First-principles data

O diffusion along the Σ3 (110) twist grain boundary in bcc Mo / RPBE (remark: the same calculation in r2SCAN missed its lab check) / energy of the substitutional O above the most stable state of O there 1.05 eV / energy of the interstitial O above the most stable state of O there 0.00 eV